Simulation summary

We ran one-shot HSE06 on r2SCAN+rVV10 orbitals and geometries on an isolated TiO<sub>2</sub>(101) slab of 4 cation layers cleaved from bulk anatase (I41/amd) (2×1 cell, with 2 HCl taken up on each face per 39 Å² cell) (remark: not checked against measurements; these methods wrongly put other TiO2 phases below rutile) and found that its energy above the bulk rutile polymorph (P42/mnm) plus free HCl at 0 K is -164.9 meV per cation and its ΔE<sub>bulk</sub> of the parent crystal vs. rutile (P42/mnm) is -90.5 meV per cation.